Computed values

At the HSE06 level, Ba3Ir4Ga4 (I-43m) shows a bulk modulus K at the HSE06 level of 96 GPa, a modulus of rigidity from HSE06 of 37 GPa and a modulus of elasticity (HSE06) of 97.6 GPa.

At the HSE06 level, SnTi2O6 (P-31m, no. 162) shows a bulk modulus K at the HSE06 level of 228 GPa, a modulus of rigidity from HSE06 of 121 GPa and a modulus of elasticity (HSE06) of 309 GPa.

At the HSE06 level, LaGdO2 (R-3m) shows a bulk modulus K at the HSE06 level of 116 GPa, a modulus of rigidity from HSE06 of 83 GPa and a modulus of elasticity (HSE06) of 201 GPa.

At the HSE06 level, CaCu2O4 (I41/a) shows a bulk modulus K at the HSE06 level of 129.8 GPa, a modulus of rigidity from HSE06 of 63 GPa and a modulus of elasticity (HSE06) of 162 GPa.

At the HSE06 level, Sr2Cu2O5 (Pna21) shows a bulk modulus K at the HSE06 level of 64 GPa, a modulus of rigidity from HSE06 of 32 GPa and a modulus of elasticity (HSE06) of 81 GPa.

According to HSE06, AlGaN2 (P3m1, no. 156) has a bulk modulus K at the HSE06 level of 206.1 GPa, a modulus of rigidity from HSE06 of 123 GPa and a modulus of elasticity (HSE06) of 307 GPa.